{"compound": "one Ni adatom at the A step of Ag(111), the step with a square microfacet", "method": "transition-state theory on RPBE with r2SCAN+rVV10's prefactor", "remark": "the same calculation in r2SCAN+rVV10 missed its lab check on barriers; functionals disagree on its spin; only a scale, as the barrier is under 3 kT", "rate per path of hopping on the terrace (25 °C) [s⁻¹]": 1.8e+11, "rate per path of hopping on the terrace (100 °C) [s⁻¹]": 3e+11, "rate per path of hopping on the terrace (250 °C) [s⁻¹]": 5.2e+11, "rate per path of hopping on the terrace (400 °C) [s⁻¹]": 7.1e+11}
{"compound": "lone Mn adatom on stepped Ru(0001) at the B step (triangular microfacet)", "method": "transition-state theory on r2SCAN+rVV10 with PBEsol's prefactor", "remark": "this method missed its lab check on barriers; the program warned about an electronic state; the slab's magnetism may be an artefact", "rate per path of hopping on the terrace (25 °C) [s⁻¹]": 6.3e+09, "rate per path of hopping on the terrace (100 °C) [s⁻¹]": 2.1e+10, "rate per path of hopping on the terrace (250 °C) [s⁻¹]": 8.3e+10}
{"compound": "one Co adatom at the A step of Pd(111), the step with a square microfacet", "method": "transition-state theory on RPBE with PBEsol's prefactor", "remark": "the same calculation in r2SCAN+rVV10 missed its lab check on barriers; the adatom is metastable, as it's lower once it enters or rearranges the surface; the slab's magnetism may be an artefact", "rate per path of hopping on the terrace (25 °C) [s⁻¹]": 3.5e+10, "rate per path of hopping on the terrace (100 °C) [s⁻¹]": 8.5e+10}
{"compound": "one Hf adatom at the A step of Pt(111), the step with a square microfacet", "method": "transition-state theory on RPBE with PBEsol's prefactor", "remark": "the same calculation in r2SCAN+rVV10 missed its lab check on barriers; the adatom is metastable, as it's lower once it enters or rearranges the surface", "rate per path of hopping on the terrace (25 °C) [s⁻¹]": 1.1e+10, "rate per path of hopping on the terrace (100 °C) [s⁻¹]": 3.1e+10, "rate per path of hopping on the terrace (250 °C) [s⁻¹]": 1.1e+11}
{"compound": "isolated Zn adatom at a close-packed step edge of W(110)", "method": "transition-state theory on r2SCAN+rVV10", "remark": "this method missed its lab check on barriers; the slab's magnetism may be an artefact", "rate per path of hopping on the terrace (25 °C) [s⁻¹]": 6.3e+06, "rate per path of hopping on the terrace (100 °C) [s⁻¹]": 8.1e+07, "rate per path of hopping on the terrace (250 °C) [s⁻¹]": 1.5e+09, "rate per path of hopping on the terrace (400 °C) [s⁻¹]": 7.4e+09}
{"compound": "a single Zr adatom at a close-packed step of fcc Co(100)", "method": "transition-state theory on r2SCAN+rVV10 with RPBE's prefactor", "remark": "this method missed its lab check on barriers", "rate per path of hopping on the terrace (25 °C) [s⁻¹]": 8.2e+07, "rate per path of hopping on the terrace (100 °C) [s⁻¹]": 6e+08, "rate per path of hopping on the terrace (250 °C) [s⁻¹]": 5.7e+09, "rate per path of hopping on the terrace (400 °C) [s⁻¹]": 2e+10}
{"compound": "isolated Mg adatom at a close-packed step edge of Ni(100)", "method": "transition-state theory on RPBE", "remark": "the same calculation in r2SCAN+rVV10 missed its lab check on barriers", "rate per path of hopping on the terrace (25 °C) [s⁻¹]": 1.3e+07, "rate per path of hopping on the terrace (100 °C) [s⁻¹]": 1.7e+08, "rate per path of hopping on the terrace (250 °C) [s⁻¹]": 3.1e+09, "rate per path of hopping on the terrace (400 °C) [s⁻¹]": 1.6e+10}
{"compound": "one Rh adatom at the A step of Re(0001), the step with a square microfacet", "method": "transition-state theory on PBEsol with r2SCAN+rVV10's prefactor", "remark": "the same calculation in r2SCAN+rVV10 missed its lab check on barriers", "rate per path of hopping on the terrace (25 °C) [s⁻¹]": 680, "rate per path of hopping on the terrace (100 °C) [s⁻¹]": 60000, "rate per path of hopping on the terrace (250 °C) [s⁻¹]": 9.9e+06, "rate per path of hopping on the terrace (400 °C) [s⁻¹]": 1.7e+08}
{"compound": "one Zn adatom at the A step of Ir(111), the step with a square microfacet", "method": "transition-state theory on r2SCAN+rVV10", "remark": "this method missed its lab check on barriers", "rate per path of hopping on the terrace (25 °C) [s⁻¹]": 1e+10, "rate per path of hopping on the terrace (100 °C) [s⁻¹]": 3e+10, "rate per path of hopping on the terrace (250 °C) [s⁻¹]": 1e+11}